{"compound": "short-circuited Al(001)/PbZr0.5Ti0.5O3(001)/Al(001) capacitor with a tetragonal P4mm film", "system": "17 cation planes thick, ending in (Zr,Ti)O2, ordered alloy, fcc Al strained to fit the film, abrupt single-domain model", "method": "TASK on r2SCAN+rVV10 geometries", "remark": "the same calculation in r2SCAN+rVV10 missed its lab check; carriers spilled into the film in r2SCAN+rVV10, so barriers and fields reflect a pinned band edge, not the interface; includes any change in the interface's bonding", "n-type Schottky barrier for P away from the electrode relative to P toward it [eV]": -1.15}
{"compound": "Si(100)(2×1) with 0.5 ML OH and 0.5 ML H paired on each dimer, with OH confined to one side of the row", "system": "C atom (in C4H8O; bonded to 2 H and 2 C; one of 2 alike) of reacted butanal (inserted into a surface Si-Si bond), coverage 0.85 × 10¹⁴ cm⁻²", "method": "HSE06 ΔSCF on r2SCAN+rVV10 geometries", "remark": "other products may be lower", "EB(C 1s) (adsorbate-free surface E_vac = 0, calibrated to one experimental line) [eV]": 289.49}
{"compound": "hydrogenated amorphous silicon carbonitride (SiCN:H) with 39% H (modelled as Si36N22C28H54)", "system": "reaction Si-C + H2S → Si-SH + H-C of one molecule with one Si-C bond, at one 1.9 Å bond picked as typical, with the attacked Si bonded to 1 N and 3 C, and the leaving C to 1 H and 3 Si at angles of 104°, 110° and 121° to the bond", "method": "r2SCAN+rVV10", "remark": "barely checked against measurements; the glass is a bond-switching model; probably about 0.2 eV too low, to judge by coupled cluster on molecules", "transition-state energy relative to the gas-phase molecule and pristine glass [eV]": 2.88, "ΔE‡ relative to the molecule's lowest minimum beside the bond [eV]": 1.97}
{"compound": "NiSi (nickel monosilicide)", "space_group": "Pnma, No. 62", "system": "helium trapped by the nickel vacancy", "method": "r2SCAN+rVV10 on rescaled r2SCAN geometries", "remark": "not checked against measurements", "log10 of the vacancy concentration per host atom required to trap 50% of the He at 100 °C": -24.5, "log10 of the vacancy concentration per host atom required to trap 50% of the He at 400 °C": -13.8, "log10 of the vacancy concentration per host atom required to trap 50% of the He at 800 °C": -8.8}
{"compound": "the aqueous oxidation of the Ge-Ge bond of GeH(GeH3)F-GeH3 (a cluster model of germanium) by HO2⁻", "system": "3 further explicit waters, etchant at 1 mol/L, multistep oxidation", "method": "ωB97M-V/C-PCM//B3LYP-D4", "remark": "this method missed its lab check; the change with temperature is unreliable; ωB97M-V's barriers for Ge and SiGe are far above those from measured etch rates", "log10 of the reaction rate per bond in 1/s from the Eyring equation at 80 °C with 1 M etchant": -0.3}
{"compound": "gas-phase reaction TeH(SMe) → Te + MeSH", "method": "transition-state theory on PBE0-D3(BJ)", "remark": "not checked against measurements; the saddle lies below the separated products; spin-orbit coupling is treated only roughly; the products need a change of spin", "log10 k∞ (s⁻¹) at 200 °C": -0.3, "log10 k∞ (s⁻¹) at 300 °C": 2.1, "log10 k∞ (s⁻¹) at 400 °C": 3.7}
{"compound": "perovskite SrTiO3 with 5 Ti replaced by Sn in a supercell of 8 formula units", "system": "one special quasirandom structure, stress-free, space group P1, pseudo-cubic axes ordered a ≤ b ≤ c", "method": "LDA", "remark": "not checked against measurements; the cell is polar, so this may be a frozen ferroelectric's response; omits the quantum motion that keeps real SrTiO3 non-polar; includes local shifts around the defects", "ionic polarization calculated from formal charges [μC/cm²]": 4.2}
{"compound": "corundum (alumina)", "system": "N_i defect, under the most favourable growth conditions for the dopant, Δμ_N = -1.03 eV relative to the elemental phase", "method": "r2SCAN with HSE06 band edges", "remark": "a lower state may be missing; not checked against measurements", "defect formation energy at the valence band maximum (q = +2) [eV]": 3.72, "defect formation energy at the valence band maximum (q = +1) [eV]": 5.89, "defect formation energy at the valence band maximum (q = 0) [eV]": 8.32, "defect formation energy at the valence band maximum (q = -1) [eV]": 12.27, "defect formation energy E^f for a mid-gap Fermi level [eV]": 8.22}
{"compound": "low-density amorphous structure of InGaZnO4 at 5.24 grams per cubic centimetre", "system": "O atom (neighbours Ga at 1.81 Å (which has 4 O), Ga at 1.86 Å (3 O), In at 2.39 Å (4 O); 3.21 Å from the defect) at an O vacancy holding one H (charge -1; as H on metal; the missing O was bonded to 2 Ga and 1 Zn; nearest metals Ga at 2.0 Å, Ga at 2.2 Å, In at 2.6 Å, Zn at 2.6 Å and Ga at 3.3 Å)", "method": "r2SCAN", "remark": "such values missed their lab check; a learned potential made the glass; it may ionize in a larger cell; metals trap two of the electrons, and in HSE06 such forms are almost never as stable as charge +1", "C_Q (e²qQ/h) of ¹⁷O [MHz]": 4.52, "EFG asymmetry parameter η": 0.51}
{"compound": "gaseous Cr(Me-amd)3", "system": "Me-amd: N,N'-dimethylacetamidinato", "method": "PBE0-D3(BJ)", "dipole moment of the molecule, μ [D]": 0.17, "HOMO level [eV]": -4.94, "computed energy difference between the LUMO and the HOMO [eV]": 4.65, "E_ZPE [kJ mol⁻¹]": 1030.0, "standard molar entropy at 298 K [J/(mol K)]": 777, "ω of the strongest IR band (harmonic) [cm-1]": 1615}
{"compound": "interstitial O in amorphous Ga-Zn oxide (Ga:Zn = 1:1)", "system": "at a site where it rests at charge 0 as a peroxide ion, with O bonded to Zn at 1.96 Å, Zn at 1.98 Å, and O bonded to Ga at 1.91 Å, Zn at 2.17 Å", "method": "DD-PBE0", "remark": "a learned potential made the glass; not checked against measurements, and a related check on crystals missed; a single hole may be bound too weakly; one site in one model", "effective electron correlation energy (U) [eV]": -0.61}
{"compound": "dissociation of adsorbed HCHO into HCO* and H* on Si-terminated TaSi2(10-12)", "method": "harmonic transition-state theory on optB88-vdW//rev-vdW-DF2", "remark": "the same calculation in rev-vdW-DF2 missed its lab check on barriers; the surface itself rearranges", "log10 of the rate constant of the forward reaction in s⁻¹ at 200 °C": 2.2, "log10 of the rate constant of the forward reaction in s⁻¹ at 300 °C": 4.1, "log10 of the rate constant of the forward reaction in s⁻¹ at 400 °C": 5.5, "log10 of the backward rate constant in site⁻¹ s⁻¹ at 300 °C and unit coverages": 7.4, "log10 γ at 300 °C, γ = reaction probability per gas-surface collision": 0.0}
{"compound": "the first transition state in the aqueous cleavage of the Si-N bond of Si(OSiH3)3-NHSiH3 (a cluster model of silicon oxynitride) by H3PO4", "system": "3 further explicit waters, etchant at 1 mol/L, associative path; at this point: Si-O forms", "method": "B3LYP-D4/C-PCM", "d(Si–N) for the bond to the leaving group [Å]": 1.826, "imaginary frequency magnitude [cm-1]": 100, "Si-O distance (forming bond) [Å]": 2.230, "entering group–reaction centre–leaving group angle [°]": 83}
{"compound": "dissociation of adsorbed SiI4 into SiI3* and I* on Si-terminated CoSi2(111)", "method": "r2SCAN+rVV10//rev-vdW-DF2", "remark": "the same calculation in rev-vdW-DF2 missed its lab check", "forward activation barrier from the adsorbed reactant [eV]": 0.25, "transition-state energy referenced to the vapor-phase reactant [eV]": -0.46}
{"compound": "t-Hf0.5Zr0.5O2 (101) slab in vacuum (P42/nmc, 5 cation layers)", "system": "indexing cell: 3.6 × 3.6 × 5.2 Å, cation order: alternating Hf/Zr planes, H2O coverage: 1 per 45 Å² cell on each face", "method": "PBEsol on r2SCAN+rVV10 geometries", "remark": "the same calculation in r2SCAN+rVV10 missed its lab check", "surface energy per unit area (mean of both faces, relative to the crystal and free H2O at 0 K) [J/m²]": 0.62, "ΔE_ads per H2O vs. the bare slab (exothermic if negative) [eV]": -1.670}
{"compound": "bare monoclinic ZrO2(-111)", "system": "Cl atom (bonded to 2 Zr of the surface) of reacted SiH2Cl2 (split into ClH2Si (on O and Zr) and Cl (on Zr)), coverage 0.75 per nm²", "method": "HSE06 ΔSCF on r2SCAN+rVV10 geometries", "remark": "its lab check passed, but had no case like this; other products may be lower", "EB(Cl 2p3/2) (adsorbate-free surface E_vac = 0, calibrated to one experimental line) [eV]": 203.32}
{"compound": "beta-silicon nitride", "system": "Ge_N defect, charge +1, on the N site with 3 Si at 1.73 Å, atom: N with 3 Si at 1.85 Å and 1 Ge at 2.16 Å, 2.2 Å from the defect", "method": "r2SCAN ΔSCF", "remark": "such values missed their lab check", "N 1s BE shift referenced to the same crystallographic site in the pristine host [eV]": 1.78, "N 1s XPS chemical shift vs. the mean of all nitrogen sites in the defect-free crystal [eV]": 1.48, "N 1s BE shift due to initial-state effects, relative to the same lattice site in the pristine bulk [eV]": 2.39, "final-state term of the N 1s CLS (referenced to the equivalent site in the defect-free bulk) [eV]": -0.61}
{"compound": "the gas-phase dissociation ZnMe(NMe2)⁺ → ZnMe + NMe2⁺", "method": "ωB97M-V//ωB97X-D3(BJ)", "remark": "not checked against measurements; unsure, as CCSD(T) disagrees; a structure keeps a stray imaginary mode; a ground state's spin is unsure; the ion is taken intact, though it has a lower isomer", "energy of dissociation at 0 K [eV]": 4.44}
{"compound": "reaction Sc(CH3NC(CH3)NCH2)(Me-amd)* → Sc(Me-amd)* + CH3NC(CH3)NCH2* on Al/Sc-terminated Al3Sc(111)", "system": "Me-amd: N,N'-dimethylacetamidinate", "method": "harmonic transition-state theory on RPBE//rev-vdW-DF2", "log10 of the rate constant of the forward reaction in s⁻¹ at 200 °C": -3.9, "log10 of the rate constant of the forward reaction in s⁻¹ at 300 °C": -1.4, "log10 of the rate constant of the forward reaction in s⁻¹ at 400 °C": 0.4, "log10 of the backward rate constant in site⁻¹ s⁻¹ at 300 °C and unit coverages": 3.7}
{"compound": "orthorhombic (Pca2_1) Hf0.5Zr0.5O2(001) ferroelectric capacitor with W(110) electrodes at zero bias", "system": "8-cation-plane ordered alloy film, W (bcc) strained to match, abrupt contacts, down-polarized single-domain state, P vs. cubic fluorite, top contact with 1/2 added O per terminal cation", "method": "LDA on r2SCAN+rVV10 geometries", "remark": "not checked against measurements", "n-type Schottky barrier shift at the top interface with respect to the stoichiometric case [eV]": 0.05}
{"compound": "a free-standing (111) film of 5 cation layers cut from polar orthorhombic (Pca21) HfO2", "system": "polar axis c, with 1 HCl taken up on each face per 45 Å² cell", "method": "r2SCAN+rVV10", "remark": "not checked against measurements", "mean bond length of Cl bound to 1 cation (at the polarization's positive face) [Å]": 2.52, "mean Bader charge of Cl bound to 1 cation (at the polarization's positive face) [e]": -0.70, "⟨dM–O⟩ for μ_3-O at the positive polar surface [Å]": 2.14, "mean Bader charge of 3-coordinate oxygen at the positively polarised face [e]": -1.32, "⟨dM–O⟩ for μ_4-O at the positive polar surface [Å]": 2.17, "mean Bader charge of 4-coordinate oxygen at the positively polarised face [e]": -1.34}
{"compound": "[001] symmetric tilt GB Σ13(510) of bcc-Fe", "method": "r2SCAN", "remark": "not checked against measurements", "Griffith work of fracture of the perfect crystal on the boundary planes [J/m²]": 4.87}
{"compound": "gas-phase electron-impact dissociative ionization AlF2Cl + e⁻ → Cl⁺ + AlF2 + 2e⁻", "method": "CCSD(T)//ωB97X-D3(BJ)", "remark": "not checked against measurements", "0 K thermochemical limit for the reaction [eV]": 17.90}
{"compound": "OH* + * → H* + O* on Al-terminated RuAl(100), with * a surface site", "method": "harmonic transition-state theory on optB88-vdW//rev-vdW-DF2", "remark": "the same calculation in rev-vdW-DF2 missed its lab check on barriers", "log10 of the rate constant of the forward reaction in s⁻¹ at 200 °C": 3.8, "log10 of the rate constant of the forward reaction in s⁻¹ at 300 °C": 5.4, "log10 of the rate constant of the forward reaction in s⁻¹ at 400 °C": 6.5, "log10 of the backward rate constant in site⁻¹ s⁻¹ at 300 °C and unit coverages": 3.7}
{"compound": "elementary step CH2CH2CH2C* + * → CHCH2CH2C* + H* on Ru(0001)", "method": "harmonic transition-state theory on optB88-vdW//rev-vdW-DF2", "remark": "the same calculation in rev-vdW-DF2 missed its lab check on barriers", "log10 of the rate constant of the forward reaction in s⁻¹ at 200 °C": 9.5, "log10 of the rate constant of the forward reaction in s⁻¹ at 300 °C": 10.1, "log10 of the rate constant of the forward reaction in s⁻¹ at 400 °C": 10.6, "log10 of the backward rate constant in site⁻¹ s⁻¹ at 300 °C and unit coverages": 7.5}
{"compound": "the aqueous oxidation of the Si-Si bond of SiH(OH)2-SiH3 (a cluster model of silicon) by H2O2", "system": "3 further explicit waters, etchant at 1 mol/L, multistep oxidation", "method": "ωB97M-V/SMD//B3LYP-D4", "remark": "this method missed its lab check", "gas-phase electronic component of the free-energy barrier at 25 °C [kJ mol⁻¹]": -31.6, "continuum solvation component of the Gibbs free energy barrier at 25 °C [kJ mol⁻¹]": 72.0, "ΔZPE term of the free-energy barrier ΔG‡ at 25 °C [kJ mol⁻¹]": 3.5, "thermal enthalpy contribution to ΔG‡ at 25 °C [kJ mol⁻¹]": -3.6, "entropy term (-TΔS) of the free energy barrier at 25 °C [kJ mol⁻¹]": 58.4}
{"compound": "free pair of neutral sulfur and chlorine atoms", "system": "lowest electronic state found, relative to the separated-atom limit", "method": "scalar-relativistic PBE0", "remark": "not checked against measurements", "E_int at R = 1.6 Å [eV]": -0.228, "E_int at R = 1.8 Å [eV]": -2.652}
{"compound": "wurtzite GaN with 8.33% Zn and 4.17% Nb on the cation sublattice", "system": "stress-free, Ga42Zn4Nb2N48 SQS supercell, one configuration", "method": "r2SCAN+rVV10", "remark": "not checked against measurements", "square of the thickness-mode electromechanical coupling factor kt [%]": 2.0}
{"compound": "bare TiN(100)", "system": "reaction Ru(EtCp)(dmpd) → Ru(dmpd)* + EtCp* (Ru(EtCp)(dmpd) = (2,4-dimethylpentadienyl)(ethylcyclopentadienyl)ruthenium) at a full inhibitor layer of pyridine (bound by pyridine → C5H4N* + ½ H2; 4.5 per nm²), 1.78 nm² cell, gas at 10 Pa", "method": "transition-state theory on r2SCAN+rVV10", "remark": "not checked against measurements; from a constrained structure, not a true saddle; with estimated vibrations", "lg(A/s⁻¹) for the forward reaction of the adsorbed reactant, T = 250 °C": 13.9, "log10(k/s⁻¹) from the adsorbed state at 250 °C": -60.8}
{"compound": "C", "space_group": "Fd-3m", "system": "O on C's site next to a vacancy of C, charge -2, spin 1, about Cs symmetry, nucleus: C with 4 C at 1.54 to 1.55 Å, 4.42 Å from the atom with the most spin, mean of 2 alike", "method": "DD-PBE0 on HSE06 geometries", "isotropic ¹³C hyperfine coupling constant [MHz]": 13.6, "dipolar ¹³C hyperfine coupling constant T (A∥ = a_iso + 2T) [MHz]": 1.70, "net spin within the atom's Voronoi cell [electrons]": 0.026}
{"compound": "aqueous cleavage of the In-O bond of In(OH)2(H2O)-OSn(OH)3 (a cluster model of an oxide of In, Ga, Zn or Sn, such as IGZO or ITO) by HCl", "system": "3 more waters included explicitly, 1 mol dm⁻³ etchant with its components already associated, metal first takes up the new ligand", "method": "ωB97M-V/C-PCM//B3LYP-D4", "remark": "this method missed its lab check; the metal has fewer neighbors than in many solids, so may react far more easily than its film; the metal may hold too few waters; ωB97M-V's barriers on metals are below measured ones; forms with a further bridge, which can be much lower, were left out", "ΔG‡ at 25 °C (maximum rise in G from the reactants or any prior minimum) [kJ mol⁻¹]": 62.7, "log10 of the pseudo-first-order Eyring rate constant per bond in s⁻¹ at 25 °C and 1 mol/L preassociated etchant": 1.8}
{"compound": "Li2PdGa", "space_group": "F-43m, No. 216", "system": "r2SCAN lattice parameters and atomic positions", "method": "r2SCAN + spin-orbit coupling", "ρ₀λ product (constant mean free path approximation) [×10⁻¹⁶ Ω m²]": 8.29}